At the r²SCAN+rVV10, with independent particles level, monoclinic Al4CdSb4S (space group Cm, no. 8) (gap: own, wavelength: 633, pitch: 285, height: 316) shows a film's refractive index n at 633 nm of 3.72 and a film's extinction coefficient k at 633 nm of 0.13.